Calculated properties

[r²SCAN molecular dynamics] pristine Al(100), recoil ejection of Al from the surface, 4.473 eV of kinetic energy imparted along the outward normal to the outermost Al, bound to the surface by 8 Al–Al bonds, 1.27 nm² supercell at 0 K, one MD run: surface-normal KE of Al (t = 83.69 fs) = 1.02 eV, surface-normal KE of Al (t = 105.64 fs) = 0.63 eV